Compound, Symmetry, Case, Theory, on-site force constant along the stiffest axis (all other atoms fixed) [eV/Å²], Second-largest eigenvalue of the single-atom Hessian (all other atoms frozen) [eV/Å²], Smallest eigenvalue of the on-site force-constant matrix with all other atoms held fixed [eV/Å²]
ferroelectric orthorhombic HfO2, -, "La replacing Hf paired with C replacing O, charge -1, at a 4-fold site of O, C1 symmetry, atom: the defect's C, with 1 O, 3 Hf and 1 La as neighbours", r2SCAN, 31.6, 15.0, 12.2
4H-SiC, P63mc, "C on Si's site next to N on C's site, 4H polytype, charge -1, Cs symmetry, atom: the defect's N, with 3 Si as neighbours", r2SCAN, 30.2, 29.6, 10.8